MgCdS2 [P-4m2] by PBEsol => computed band-gap energy 2.01 eV
KCdClBr2 [P21/m] by r²SCAN+D3(BJ)-ATM (remark: doubtful) => directionally averaged hole effective mass (harmonic mean) 2.814 m0